Relaxed structures from a DFT study of Al on Ga's site at the As core of the 30° Shockley partial in GaAs (F-43m)

They can include metastable forms and reference structures, such as a clean host or a free molecule. Learned potentials proposed many of the starting structures, and made any amorphous part.

The defect in the dipole's cell (AlAs288Ga287, charge -2), relaxed in r2SCAN:
576
Lattice="21.4436 -19.6645 0.9696 20.3312 19.6645 -0.8532 0 0 16.0337" pbc="T T T"
As 12.497 9.406 -0.363
Ga 28.732 10.262 -0.282
As 17.189 6.127 -0.187
As 24.155 6.131 -0.153
Ga 19.509 6.94 -0.153
Ga 26.46 6.955 -0.204
As 19.492 9.396 -0.164
As 26.435 9.407 -0.206
Ga 14.829 10.214 -0.235
Ga 21.809 10.215 -0.156
As 14.856 12.676 -0.206
Ga 17.241 3.67 -0.121
Ga 24.217 3.677 -0.1
As 21.821 12.67 -0.119
Ga 17.189 13.487 -0.13
Ga 24.137 13.496 -0.145
As 24.178 15.949 -0.069
As 17.252 15.942 -0.043
Ga 19.585 16.774 -0.014
As 12.77 -0.424 0.133
Ga 15.064 0.4 0.055
Ga 26.86 -2.857 0.234
Ga 12.922 -2.869 0.278
As 31.642 -3.585 0.393
Ga 10.68 -6.108 0.477
Ga 31.624 -6.068 0.493
As 10.63 -3.658 0.487
As 8.39 -6.966 0.604
Ga 6.166 -2.89 0.726
Ga 33.999 -2.807 0.862
As 6.344 -0.431 0.866
Ga 4.058 0.414 0.952
As 41.204 -0.427 1.11
Ga 38.924 0.412 1.168
As 4.245 2.875 1.205
As 34.159 -0.365 1.282
Ga 6.602 3.679 1.277
As 6.645 6.143 1.369
Ga 34.489 3.749 1.507
As 34.528 6.19 1.535
Ga 8.99 6.925 1.549
Ga 11.329 10.252 1.614
As 11.382 2.785 1.671
As 32.188 2.998 1.674
As 13.678 6.112 1.719
Ga 29.909 7.011 1.671
As 29.892 9.449 1.694
Ga 13.705 3.643 1.794
Ga 27.678 3.686 1.848
As 27.623 6.142 1.79
Ga 16.004 6.934 1.802
As 15.998 9.395 1.782
As 22.966 9.395 1.844
Ga 18.324 10.211 1.837
Ga 25.276 10.217 1.809
As 25.274 12.666 1.847
As 18.428 2.855 1.902
As 25.382 2.859 1.907
Ga 20.738 3.67 1.915
As 20.679 6.124 1.859
Ga 22.991 6.942 1.852
As 18.344 12.669 1.875
Ga 20.667 13.491 1.894
As 23.22 -0.42 2.042
As 30.041 -0.407 1.951
Ga 18.559 0.403 2.039
Ga 25.518 0.405 2.005
As 20.721 15.947 1.979
Ga 23.046 16.783 1.959
As 16.266 -0.419 2.066
Al 11.544 0.348 2.132
As 18.73 -16.789 2.211
Ga 21.046 -15.961 2.18
As 21.044 -3.686 2.184
Ga 16.386 -2.869 2.199
Ga 23.354 -2.871 2.187
As 21.11 -13.505 2.254
Ga 16.501 -12.667 2.312
Ga 23.433 -12.687 2.265
As 16.505 -10.219 2.332
As 23.453 -10.229 2.29
Ga 18.814 -9.405 2.289
Ga 25.779 -9.418 2.333
As 18.791 -6.954 2.269
As 25.77 -6.96 2.304
Ga 14.149 -6.14 2.337
Ga 21.102 -6.139 2.254
As 14.093 -3.694 2.28
As 28.052 -3.679 2.281
Ga 30.372 -2.82 2.318
Ga 11.87 -9.403 2.442
Ga 28.094 -6.137 2.375
Ga 32.166 0.658 2.375
As 30.451 -10.259 2.48
As 11.846 -6.958 2.454
As 32.793 -6.934 2.534
Ga 7.248 -6.169 2.638
Ga 9.538 -2.847 2.581
As 7.262 -3.734 2.711
Ga 35.135 -6.15 2.756
As 35.189 -3.692 2.844
Ga 37.547 -2.891 2.94
As 2.872 -0.415 2.948
Ga 7.481 0.393 2.914
Ga 0.579 0.414 3.017
As 37.782 -0.438 3.152
Ga 35.502 0.365 3.249
As 9.626 -0.543 3.273
As 7.751 2.842 3.295
As 35.616 2.854 3.46
Ga 10.133 3.575 3.599
As 10.155 6.068 3.591
Ga 33.377 7.005 3.552
As 12.493 9.401 3.646
Ga 31.083 3.854 3.688
As 31.05 6.268 3.679
Ga 12.483 6.921 3.695
Ga 28.737 10.231 3.725
As 14.928 2.832 3.834
As 28.841 2.865 3.839
As 17.188 6.123 3.821
Ga 26.463 6.952 3.801
As 19.489 9.393 3.843
As 26.433 9.4 3.801
Ga 14.824 10.216 3.774
As 14.847 12.681 3.805
As 21.915 2.853 3.928
Ga 17.239 3.666 3.886
Ga 24.215 3.672 3.905
As 24.158 6.126 3.853
Ga 19.508 6.937 3.855
Ga 21.807 10.212 3.852
As 21.816 12.667 3.889
Ga 17.181 13.488 3.882
Ga 24.13 13.493 3.866
As 24.169 15.947 3.945
As 19.757 -0.418 4.045
Ga 22.051 0.4 4.031
Ga 28.912 0.384 3.975
As 17.237 15.945 3.976
Ga 19.57 16.777 3.996
As 12.84 -0.445 4.143
As 26.629 -0.421 4.052
Ga 15.119 0.378 4.081
As 22.19 -16.786 4.175
Ga 17.579 -15.965 4.233
Ga 24.526 -15.964 4.185
As 17.571 -3.689 4.201
As 24.533 -3.693 4.215
Ga 19.871 -2.869 4.175
Ga 26.849 -2.866 4.249
As 17.642 -13.507 4.298
As 24.59 -13.504 4.269
Ga 19.954 -12.686 4.265
Ga 26.926 -12.693 4.335
As 19.969 -10.23 4.29
Ga 15.348 -9.406 4.345
Ga 22.286 -9.413 4.29
As 15.324 -6.961 4.326
As 22.269 -6.958 4.267
Ga 17.627 -6.139 4.271
Ga 24.589 -6.147 4.293
Ga 12.946 -2.892 4.305
As 13.043 -10.224 4.42
As 26.953 -10.227 4.353
As 29.298 -6.935 4.407
As 31.657 -3.583 4.398
Ga 29.287 -9.411 4.458
Ga 10.715 -6.198 4.511
Ga 31.628 -6.068 4.499
As 10.68 -3.774 4.531
As 8.4 -6.997 4.615
Ga 6.15 -2.876 4.743
Ga 34.037 -2.845 4.854
As 6.263 -0.412 4.897
Ga 32.249 0.654 4.858
Ga 3.997 0.418 4.994
As 41.168 -0.421 5.121
Ga 38.877 0.412 5.198
As 4.227 2.877 5.223
As 34.369 -0.431 5.277
Ga 6.586 3.681 5.288
As 6.639 6.143 5.383
Ga 34.509 3.754 5.48
As 34.535 6.193 5.534
As 32.225 2.978 5.637
Ga 8.985 6.921 5.558
Ga 11.326 10.251 5.622
As 11.373 2.76 5.685
As 13.672 6.097 5.726
Ga 29.903 7.008 5.713
As 29.894 9.44 5.719
Ga 13.706 3.623 5.798
Ga 27.669 3.686 5.827
As 27.617 6.14 5.799
Ga 16 6.926 5.808
As 15.994 9.388 5.788
Ga 18.321 10.204 5.844
Ga 25.272 10.205 5.817
As 30.238 -0.349 5.946
As 18.439 2.854 5.907
As 25.374 2.856 5.916
Ga 20.745 3.671 5.922
As 20.682 6.124 5.865
Ga 22.993 6.938 5.857
As 22.962 9.389 5.852
As 18.34 12.661 5.881
As 25.264 12.652 5.855
Ga 20.661 13.485 5.902
Ga 18.615 0.404 6.043
Ga 25.482 0.403 6.04
As 20.709 15.94 5.983
Ga 23.026 16.778 5.967
As 16.341 -0.429 6.066
As 23.196 -0.423 6.063
As 18.717 -16.788 6.223
Ga 21.037 -15.96 6.191
As 21.042 -3.688 6.194
Ga 16.42 -2.88 6.207
Ga 23.35 -2.874 6.198
Ga 11.613 0.326 6.153
As 21.105 -13.503 6.263
Ga 16.506 -12.666 6.315
Ga 23.429 -12.684 6.273
As 16.506 -10.219 6.34
As 23.453 -10.225 6.299
Ga 18.814 -9.405 6.298
Ga 25.78 -9.412 6.346
As 18.791 -6.955 6.278
As 25.776 -6.951 6.315
Ga 14.173 -6.168 6.346
Ga 21.1 -6.14 6.263
As 14.136 -3.722 6.282
As 28.074 -3.659 6.287
Ga 30.399 -2.783 6.317
Ga 28.104 -6.122 6.383
As 30.449 -10.262 6.49
Ga 11.891 -9.468 6.453
As 11.892 -7.045 6.46
As 32.788 -6.935 6.544
Ga 7.238 -6.199 6.637
Ga 9.551 -3.025 6.598
As 7.235 -3.764 6.718
Ga 35.128 -6.149 6.775
As 35.172 -3.689 6.878
Ga 37.523 -2.878 6.957
As 2.814 -0.421 6.962
Ga 0.546 0.419 7.02
Ga 7.338 0.4 6.965
As 9.525 -0.634 7.221
As 37.699 -0.417 7.195
Ga 35.406 0.447 7.332
As 7.754 2.831 7.302
As 35.595 2.906 7.481
Ga 10.152 3.57 7.619
As 10.154 6.062 7.598
Ga 33.381 6.973 7.568
Ga 31.083 3.729 7.676
As 31.071 6.178 7.679
Ga 12.484 6.919 7.7
As 12.492 9.398 7.652
Ga 28.729 10.234 7.734
As 14.944 2.84 7.838
As 28.81 2.885 7.839
As 17.193 6.126 7.827
Ga 26.459 6.943 7.812
As 26.431 9.392 7.81
Ga 14.825 10.209 7.781
As 14.851 12.671 7.81
Ga 28.995 0.441 7.912
As 21.917 2.852 7.939
Ga 17.254 3.671 7.889
Ga 24.218 3.674 7.916
As 24.153 6.125 7.864
Ga 19.512 6.939 7.862
As 19.489 9.393 7.852
Ga 21.806 10.21 7.861
As 21.809 12.663 7.898
Ga 17.182 13.484 7.886
Ga 24.123 13.485 7.873
As 26.695 -0.409 8.031
As 17.24 15.939 7.973
As 24.147 15.936 7.95
Ga 19.569 16.774 8.003
As 12.951 -0.464 8.101
As 19.758 -0.419 8.073
Ga 15.199 0.395 8.052
Ga 22.045 0.4 8.056
As 22.182 -16.784 8.185
Ga 17.576 -15.957 8.248
Ga 24.516 -15.956 8.199
As 17.58 -3.695 8.22
As 24.539 -3.685 8.223
Ga 19.877 -2.871 8.189
As 17.637 -13.5 8.311
As 24.585 -13.499 8.28
Ga 19.951 -12.682 8.276
As 19.968 -10.226 8.301
Ga 22.286 -9.41 8.3
As 15.331 -6.973 8.346
As 22.271 -6.954 8.277
Ga 17.631 -6.146 8.286
Ga 24.591 -6.141 8.302
Ga 12.988 -2.92 8.291
Ga 26.857 -2.858 8.251
Ga 26.924 -12.699 8.351
As 13.047 -10.254 8.447
As 26.951 -10.232 8.365
Ga 15.347 -9.42 8.358
As 29.294 -6.937 8.417
As 31.642 -3.584 8.41
Ga 29.285 -9.413 8.467
Ga 10.74 -6.303 8.485
Ga 31.622 -6.067 8.51
As 10.758 -3.9 8.492
As 8.397 -7 8.619
Ga 6.12 -2.892 8.75
Ga 33.999 -2.806 8.878
As 6.159 -0.427 8.928
Ga 3.915 0.429 9.002
As 41.175 -0.427 9.126
Ga 38.902 0.413 9.182
As 4.222 2.878 9.232
As 34.163 -0.363 9.299
Ga 6.598 3.654 9.311
As 6.641 6.124 9.396
Ga 34.489 3.749 9.53
As 34.527 6.189 9.565
Ga 8.986 6.915 9.569
Ga 11.327 10.249 9.629
As 11.427 2.789 9.691
As 32.188 2.998 9.694
As 13.687 6.12 9.731
Ga 29.909 7 9.69
As 29.896 9.435 9.713
As 9.578 -0.639 9.796
Ga 13.739 3.657 9.804
As 27.622 6.136 9.808
Ga 16.012 6.939 9.817
As 15.999 9.398 9.798
Ga 25.276 10.211 9.823
As 18.438 2.856 9.918
As 25.38 2.857 9.926
Ga 20.745 3.672 9.93
Ga 27.677 3.682 9.867
As 20.682 6.125 9.875
Ga 22.993 6.941 9.868
As 22.965 9.393 9.86
Ga 18.324 10.211 9.854
As 18.338 12.667 9.892
As 25.272 12.659 9.858
Ga 20.659 13.487 9.912
As 30.041 -0.406 9.97
Ga 25.517 0.404 10.027
As 20.702 15.941 9.995
Ga 23.019 16.776 9.978
As 16.321 -0.423 10.089
As 23.219 -0.419 10.069
Ga 11.776 0.362 10.062
Ga 18.599 0.406 10.064
As 18.72 -16.788 10.23
Ga 21.034 -15.957 10.2
As 21.045 -3.686 10.209
Ga 16.42 -2.875 10.218
Ga 23.355 -2.871 10.208
As 21.104 -13.501 10.272
Ga 16.5 -12.669 10.333
Ga 23.426 -12.683 10.285
As 23.449 -10.226 10.308
Ga 18.813 -9.406 10.311
As 18.792 -6.954 10.295
As 25.768 -6.958 10.324
Ga 21.102 -6.139 10.276
As 14.136 -3.717 10.299
As 28.05 -3.678 10.299
Ga 30.371 -2.82 10.336
As 16.504 -10.22 10.358
Ga 25.776 -9.417 10.355
Ga 14.17 -6.164 10.356
Ga 28.093 -6.135 10.393
Ga 9.584 -3.019 10.445
Ga 32.169 0.657 10.394
As 30.449 -10.266 10.497
Ga 11.891 -9.465 10.472
As 11.889 -7.039 10.486
As 32.791 -6.936 10.549
Ga 7.246 -6.181 10.643
As 7.259 -3.743 10.708
Ga 35.133 -6.152 10.773
As 35.187 -3.693 10.861
Ga 7.507 0.352 10.881
Ga 37.543 -2.892 10.959
As 2.783 -0.424 10.984
Ga 0.516 0.42 11.046
As 37.78 -0.438 11.177
Ga 35.501 0.364 11.271
As 7.811 2.796 11.304
As 35.614 2.853 11.483
Ga 10.187 3.568 11.633
As 10.166 6.063 11.603
Ga 33.378 7.006 11.589
Ga 31.083 3.855 11.709
As 31.05 6.269 11.701
Ga 12.491 6.926 11.709
As 12.495 9.404 11.661
Ga 28.739 10.235 11.737
As 14.939 2.85 11.85
As 17.194 6.128 11.837
Ga 26.464 6.954 11.818
As 26.435 9.403 11.817
Ga 14.826 10.219 11.791
As 14.847 12.683 11.822
As 21.913 2.854 11.948
As 28.841 2.866 11.859
Ga 17.251 3.673 11.9
Ga 24.215 3.673 11.924
As 24.158 6.127 11.871
Ga 19.512 6.94 11.872
As 19.492 9.395 11.86
Ga 21.809 10.213 11.869
As 21.817 12.667 11.904
Ga 17.181 13.489 11.901
Ga 24.131 13.492 11.877
As 24.171 15.944 11.948
Ga 28.913 0.385 11.995
As 17.236 15.945 11.995
Ga 19.568 16.776 12.02
As 12.854 -0.435 12.129
As 19.75 -0.415 12.087
As 26.63 -0.42 12.072
Ga 15.125 0.399 12.057
Ga 22.047 0.402 12.062
As 22.179 -16.784 12.194
Ga 24.517 -15.957 12.211
As 17.571 -3.685 12.237
As 24.532 -3.691 12.236
Ga 19.871 -2.867 12.201
Ga 17.575 -15.965 12.254
As 17.64 -13.506 12.32
As 24.585 -13.5 12.288
Ga 19.952 -12.685 12.287
As 19.968 -10.229 12.311
Ga 22.284 -9.412 12.31
As 22.269 -6.957 12.288
Ga 17.626 -6.136 12.298
Ga 24.588 -6.145 12.312
Ga 12.954 -2.889 12.283
Ga 26.849 -2.865 12.268
Ga 26.926 -12.703 12.359
As 26.953 -10.234 12.371
Ga 15.346 -9.402 12.372
As 15.323 -6.956 12.363
As 29.298 -6.937 12.423
As 31.657 -3.585 12.415
As 13.043 -10.221 12.474
Ga 29.287 -9.414 12.474
Ga 10.717 -6.193 12.475
Ga 31.628 -6.069 12.515
As 10.692 -3.764 12.476
As 8.403 -6.991 12.622
Ga 6.148 -2.87 12.75
Ga 34.037 -2.847 12.873
As 6.266 -0.413 12.886
Ga 32.251 0.653 12.878
Ga 3.996 0.413 12.961
As 41.158 -0.424 13.164
Ga 38.87 0.411 13.23
As 4.24 2.869 13.228
As 34.369 -0.433 13.298
Ga 6.616 3.635 13.304
As 6.651 6.113 13.392
Ga 34.509 3.754 13.504
As 34.536 6.194 13.564
Ga 8.99 6.918 13.57
Ga 11.328 10.25 13.639
As 9.444 -0.568 13.732
As 11.418 2.79 13.711
As 32.225 2.978 13.657
As 13.687 6.123 13.741
Ga 29.904 7.022 13.731
As 29.89 9.458 13.738
Ga 13.724 3.659 13.816
Ga 27.67 3.692 13.845
As 27.619 6.148 13.817
Ga 16.011 6.941 13.825
As 16.002 9.4 13.805
Ga 25.276 10.215 13.833
As 18.431 2.857 13.929
As 25.375 2.86 13.934
Ga 20.741 3.67 13.942
As 20.681 6.124 13.884
Ga 22.993 6.941 13.875
As 22.966 9.394 13.869
Ga 18.328 10.211 13.862
As 18.348 12.667 13.898
As 25.273 12.663 13.866
Ga 20.67 13.49 13.919
As 30.24 -0.35 13.964
As 20.725 15.944 13.999
Ga 23.049 16.781 13.98
As 16.264 -0.413 14.101
As 23.195 -0.422 14.087
Ga 11.615 0.342 14.107
Ga 18.561 0.405 14.071
Ga 25.482 0.406 14.06
As 18.716 -16.789 14.243
Ga 21.035 -15.961 14.211
As 21.04 -3.687 14.218
Ga 16.39 -2.865 14.229
Ga 23.349 -2.872 14.219
As 21.105 -13.503 14.282
Ga 16.505 -12.663 14.338
Ga 23.429 -12.684 14.294
As 23.454 -10.225 14.317
Ga 18.814 -9.403 14.319
As 18.79 -6.952 14.302
As 25.778 -6.95 14.33
Ga 21.1 -6.139 14.284
As 14.097 -3.687 14.308
As 28.075 -3.66 14.304
Ga 30.4 -2.784 14.334
As 16.506 -10.216 14.365
Ga 25.781 -9.411 14.361
Ga 14.149 -6.135 14.367
Ga 28.106 -6.123 14.399
As 30.451 -10.265 14.503
Ga 11.871 -9.4 14.486
As 11.847 -6.955 14.497
Ga 9.536 -2.852 14.48
As 32.789 -6.935 14.561
Ga 7.245 -6.173 14.646
As 7.262 -3.741 14.712
Ga 35.129 -6.149 14.793
As 35.174 -3.69 14.897
Ga 7.573 0.37 14.922
Ga 37.526 -2.88 14.978
As 2.87 -0.42 14.975
Ga 0.587 0.415 15.042
As 37.7 -0.419 15.224
As 7.791 2.823 15.329
Ga 35.408 0.444 15.354
As 35.599 2.901 15.5
Ga 10.161 3.594 15.628
As 10.162 6.08 15.611
Ga 33.373 6.998 15.585
Ga 31.083 3.735 15.693
As 31.07 6.187 15.696
Ga 12.49 6.928 15.719
Ga 28.997 0.444 15.927
As 14.925 2.851 15.861
As 28.812 2.889 15.856
As 26.699 -0.408 16.047
As 21.913 2.854 15.958
As 19.733 -0.417 16.087
Ga 22.028 0.401 16.072
As 22.196 -16.786 16.197
Ga 24.532 -15.964 16.208
As 17.559 -3.686 16.237
As 24.542 -3.685 16.24
Ga 19.861 -2.869 16.206
Ga 17.579 -15.959 16.267
As 17.641 -13.502 16.328
As 24.593 -13.504 16.293
Ga 19.954 -12.684 16.294
As 19.972 -10.227 16.318
Ga 22.288 -9.41 16.317
As 22.274 -6.955 16.294
Ga 17.618 -6.137 16.302
Ga 24.594 -6.141 16.317
Ga 26.931 -12.702 16.354
As 26.954 -10.234 16.374
Ga 15.34 -9.403 16.375
As 15.313 -6.954 16.362
As 29.296 -6.938 16.432
As 13.033 -10.22 16.464
Ga 29.287 -9.414 16.481
